First-principles data

Q: What does PBEsol give for tetragonal VMnSr₂O₆ (P4/mmm)?
A: The theoretical density is 5.685 g/cm3, the average nearest-neighbor distance is 2.043 angstrom, the lattice constant a is 3.825 angstrom, the lattice constant c is 7.530 angstrom and the average Mn-site bond length (6 nearest neighbors) is 1.907 angstrom.